NbWRuCo5 (Pmm2), neutral W_Ru defect, calculated in a cell of 32 atoms by HSE06 hybrid DFT => density of states within about 0.4 eV of the Fermi level 0.421 states/eV per atom
Y3Sc2Sb3 (P6_3/mcm), La_Y defect, x_La = 5.56% by DFT (PBEsol) => density of states within about 0.4 eV of the Fermi level 0.822 states/eV per atom
Pt2Se3Te (P2/m), Br_Te defect, 1 out of 4 by rev-vdW-DF2 => density of states within about 0.4 eV of the Fermi level 0.344 states/eV per atom
Ba2Ag3GaAl4 (C222) by r2SCAN+D3(BJ) => density of states within about 0.4 eV of the Fermi level 0.531 states/eV per atom
Sc7Co2S2 (Imm2) by DFT (PBEsol) => density of states within about 0.4 eV of the Fermi level 0.826 states/eV per atom
TaSi4C5 (P3m1), Ga_Ta defect, 1 out of 4 by HSE06 hybrid DFT => density of states within about 0.4 eV of the Fermi level 0.035 states/eV per atom
Th2Pd2In (P4/mbm), neutral Th_Pd defect, calculated in a cell of 30 atoms by DFT (PBEsol) => density of states within about 0.4 eV of the Fermi level 0.759 states/eV per atom
TaMoCN (P3m1) by TPSS => density of states within about 0.4 eV of the Fermi level 0.317 states/eV per atom